DFT results

1. PdAl2F5 (P4/mmm, tetragonal), lattice parameters set to PdTl2F5 values: PBEsol mean density of states in a window of roughly ±0.2 eV centred on EF 0.068 states/eV per atom